DFT results

AgBC₄PN₃ in R3m was studied in PBEsol+D3(BJ), where its directionally averaged hole effective mass (harmonic mean) equals 2.305 m_0. Within DFT (PBEsol), CuAgSn₂N₂O₂ in Pm is found to have a min. optical phonon freq. at Γ (imag. as negative) of 36.94 1/cm. Co₂AlSi₂ in P3̄m1 (+2% biaxial strain parallel to (0001)) was studied in MS-PBEl, where its mean atomic volume equals 12.5 A^3/atom. Within hybrid DFT (HSE06), LuFCl2 in C2/c is found to have a ΔEf of -2.99 eV/atom. ZnPbSn₂P₃Sb in P1 (-0.5% biaxial strain parallel to (100)) was studied in SOGGA11-X, where its calculated energy band gap equals 1.85 eV. Within PET-OMAD-S (machine-learned potential), TaMoRu₃Pt₃ in P6̄m2 is found to have a mean atomic volume of 14.5 A^3/atom. Within DFT (PBEsol), Zr₂N in I4₁/amd (+4.5% biaxial (001) strain at constant perpendicular cell length) is found to have a D(E) averaged from about 0.2 eV below to about 0.2 eV above EF of 0.501 states/eV per atom, a strain energy of 79.33 meV atom⁻¹ and a ⟨σ∥⟩ (tension positive) of 15.58 GPa. CaMg3P2N6 in P1 was studied in optB86b-vdW, where its calculated Eg (direct) equals 3.980 eV. La₂Ir₃Ga in R3̄m was studied in DFT (PBEsol), where its mean atomic volume equals 18.6 A^3/atom. BaSr₅S₂Se₄ in C2/m was studied in HISS, where its speed of sound (longitudinal, polycrystalline) equals 4.479 km/s, its isotropic aggregate VS equals 2.640 km/s and its Debye temperature (elastic) equals 278.9 K. SOCl2 in P21/m was studied in SevenNet-l3i5+D3(BJ) (machine-learned potential), where its Hill-averaged shear modulus GH equals 3.74 GPa, its Young's modulus (Voigt–Reuss–Hill average) equals 9.78 GPa and its Hill-averaged Poisson ratio equals 0.307. Mg₂Y₂Au₂AgZn in P4̄m2 was studied in PET-MAD-S 1.6 (machine-learned potential), where its min. optical phonon freq. at Γ (imag. as negative) equals 17.94 1/cm. Ca₂CoO₃ in P3̄m1 was studied in DFT (PBEsol), where its magnetization M equals 0.50 Bohr magnetons per atom. Within GFN1-xTB (tight binding), InGa₂N₃ in Imm2 is found to have a mean atomic volume of 14.1 A^3/atom. Within SCAN+rVV10, Ni₂CuSn in I4/mmm (-2% biaxial strain parallel to (001)) is found to have a D(E) averaged from about 0.2 eV below to about 0.2 eV above EF of 0.421 states/eV per atom, a mean Fermi speed of 6.176 10⁵ m/s, a strain energy of 7.031 meV atom⁻¹ and a ⟨σ∥⟩ (tension positive) of -3.864 GPa. Within DFT-LDA, HfZr₂Ag in P4/mmm is found to have a mean atomic volume of 20.0 A^3/atom.